Calculated properties

otherwise H-terminated Si(001)-2×1, band of the umbrella of CH3 bonded to Si (one mode per cell) at the reacting site after the step SiH3CH3(g) → SiH3* + CH3* (at the two atoms of one dimer (bare Si and bare Ge)), 2.4 nm² surface cell; r²SCAN+rVV10 (remark: the product may have lower forms); harm. freq. 1251 1/cm; harmonic freq. (deuterated, H → D) 977 1/cm
cadmium-doped AlP (F-43m) with a dopant concentration of 7.6×10²⁰ atoms/cm³ (3.12% of the aluminum replaced), regularly spaced neutral dopants, constrained to the pristine r2SCAN cell, no SO coupling; r2SCAN (remark: not checked against measurements; one dopant per cell can't show mixed charge states); free holes per dopant 1
CdTe, F substituting for Te; HSE06 (remark: this method missed its lab check); highest thermodynamically stable charge state 1 e; lowest stable charge state -1 e
Ti in P6$_3$/mmc, #194, freestanding (10-10) thin film (t = 0.51 nm), atomic layers: 4, termination: Ti (both surfaces), as-cut outer layer spacing: 0.85 Å; RPBE on rescaled r²SCAN geometries (remark: not checked against measurements); energy ΔE above the bulk crystalline phase (T = 0 K) 0.816 eV/atom; effective surface energy γ$_{eff}$ at 0 K (excess energy per nominal area) 1.88 J m⁻²
perovskite CaTiO3 with 2 Bi for Ca and 1 Ca vacancy in 8 formula units, lowest arrangement found, stress-free, space group Pm, pseudocubic axes a ≤ b ≤ c; PBEsol (remark: not checked against measurements; the perovskite cell's tilts and polarity may come from its cation order; includes local shifts around the defects); average polar shift of Ti in the a direction 0.000 Å; mean polar off-centring of titanium along the b axis 0.020 Å; mean polar off-centring of titanium along the c axis 0.093 Å
zinc-blende ZnS, pair made of Al substituting for Zn and a missing S atom, defect charge of -1; r2SCAN (remark: such values missed their lab check, which had only other elements); initial-state Zn 2p BE shift vs. pristine bulk (one atom, 1.8 Å from defect center) -0.51 eV; initial-state Zn 2p core-level shift (CLS) in binding energy vs. pristine bulk, mean over 2 atoms 2.6 Å from the defect centre -0.72 eV; initial-state S 2p BE shift vs. pristine bulk (one atom, 2.8 Å from defect center) 0.01 eV; initial-state S 2p core-level shift (CLS) in binding energy vs. pristine bulk, mean over 2 atoms 3.0 Å from the defect centre -0.20 eV; initial-state S 2p core-level shift (CLS) in binding energy vs. pristine bulk, mean over 4 atoms 3.7 Å from the defect centre -0.49 eV; initial-state Zn 2p core-level shift (CLS) in binding energy vs. pristine bulk, mean over 2 atoms 3.9 Å from the defect centre -0.27 eV
4H-SiC, pair made of Mg substituting for Si and a Si antisite on the C site, 4H polytype, charge +1, spin 1/2, on the hexagonal site of Si and the quasi-cubic site of C, about Cs symmetry, nucleus: Si with 3 C at 1.87 to 1.90 Å and 1 Si at 2.30 Å, 2.3 Å from the atom with the most spin; DD-PBE0 on HSE06 geometries (remark: this charge is never the stable one); site spin magnetisation (Voronoi-cell integration) 0.009 electrons
wurtzite ZnO in P63mc, Ag on Zn's site next to a vacancy of Zn, charge -2, spin 1/2, about Cs symmetry, nucleus: O with 3 Zn at 1.92 to 1.97 Å and 1 Ag at 2.07 Å, 2.07 Å from the atom with the most spin; HSE06; ¹⁷O A-tensor eigenvalue of smallest magnitude -0.70 MHz; principal component of A(¹⁷O) with the second-largest magnitude -0.88 MHz; ¹⁷O HFC principal value A$_{ii}$ (greatest in magnitude) -38.7 MHz; core-polarization contribution to the ¹⁷O isotropic hyperfine coupling constant 10.3 MHz
a-SrTiO$_3$, reaction Sr-O + NH3 → Sr-NH2 + H-O of one molecule with one Sr-O bond, for one 2.41 Å bond chosen for a low-energy transition state, attacked Sr bonded to 7 O, leaving O bonded to 2 Ti and 1 Sr at 106° and 159° to that bond; PBE0-D3(BJ) on r²SCAN+rVV10 geometries (remark: a learned potential made the glass; the attacked bond doesn't fully break); computed band gap E$_g$ at Γ for the transition structure 5.22 eV; computed zone-center band gap of the reacted supercell 5.07 eV
hydroxyl-covered monoclinic HfO$_2$(-111) with OH densities of 2.3 nm⁻² (terminal) and 2.3 nm⁻² (bridging), O atom (bonded to S, and to Hf of the surface; one of 2 alike) of intact adsorbed SO2, adsorption density 0.76 nm⁻²; r²SCAN ΔSCF on r²SCAN+rVV10 geometries (remark: not checked against measurements); O 1s binding energy minus that of O bonded to S in gaseous SO$_2$ -3.10 eV; initial-state term of ΔE$_B$(O 1s) relative to O attached to S in SO$_2$ gas -1.20 eV; final-state term of ΔBE(O 1s) vs. gas-phase SO$_2$ (reference O bonded to S) -1.90 eV
polar orthorhombic (Pca21) Hf0.5Zr0.5O2 with Ge on 6.25% of the cation sites and Ce on 6.25% of the cation sites, stress-free, one quasi-random Hf14Zr14Ge2Ce2O64 cell, uniform polarization reversal with the polar and spacer layers swapping roles; r²SCAN+rVV10; mean distance moved by the anions relative to the cations 0.463 Å; average effective charge carried by an anion during switching -1.93 e
CH$_3$ adsorbed on the Al-terminated Ni$_2$Al$_3$(10-11) surface; rev-vdW-DF2; shortest C-Al distance (adsorbate C, surface Al) 2.00 Å; r(C–H) within the adsorbate 1.10 Å